crystal & space group & system & functional & remark & surface energy σ [J/m²] \\
\hline
Rh$_3$Ir (1 0 0) surface & I4/mmm & 5.7 Å slab & DFT-PBEsol & - & 2.94 \\
HgCu$_2$GeS$_2$Te$_2$ (1 1 0) surface & Fmm2 & 11.6 Å slab & SG4 & doubtful: it includes the strain energy of another functional's geometry & 0.34 \\
Y4ZnGa3 & Imm2 & (100) surface, 7.9 Å film & r2SCAN+rVV10 & - & 1.40 \\
GaZr$_2$Y (0 1 0) surface & Cmcm & 10.3 Å slab & DFT (LDA) & doubtful: it includes the strain energy of another functional's geometry & 1.01 \\
Rh$_3$V$_2$Mg (1 1 0) surface & P4/mmm & 8.0 Å slab & r2SCAN+rVV10 & - & 2.36 \\
Ga$_2$Ge$_2$O$_7$ (0 1 0) surface & P2$_1$/c & 14.6 Å slab & DFT (r2SCAN) & - & 1.07 \\
In$_2$Ag$_2$GeO$_6$ (1 1 0) surface & C2/m & 9.4 Å slab & mBEEF & doubtful: it includes the strain energy of another functional's geometry & 0.99 \\
GaRhLa (10$\bar{1}$0) surface & P$\bar{6}$2m & 6.1 Å slab & r2SCAN+SOC & doubtful: it includes the strain energy of another functional's geometry & 1.12 \\
BaCrS3 & P63/mmc & (10-10) surface, 17.1 Å film & DFT-PBEsol & - & 0.33 \\
Cd$_2$STe (0 1 0) surface & Pmc2$_1$ & 22.5 Å slab & hybrid DFT (HSE06) & - & 0.25 \\
Ca$_4$N$_2$BrI (11$\bar{2}$0) surface & R$\bar{3}$m & 7.4 Å slab & DFT (r2SCAN) & - & 0.72 \\
Hf$_3$Si$_2$ (1 0 0) surface & P4/mbm & 7.0 Å slab & DFT (r2SCAN) & - & 2.49 \\
Sb$_4$SeTe$_5$ (1 0 0) surface & Imm2 & 6.5 Å slab & PET-OMAD-S (machine-learned potential) & - & 0.27 \\
Tl$_3$Ca (3 1 1) surface & Pm$\bar{3}$m & 8.6 Å slab & vdW-DF-C09 & doubtful: it includes the strain energy of another functional's geometry & 0.72 \\
Al2CS & I-42d & (110) surface, 5.3 Å film & DFT-PBEsol & - & 1.63 \\
Cd$_2$Sr (1 1 0) surface & Imma & 6.4 Å slab & hybrid DFT (HSE06) & - & 0.69 \\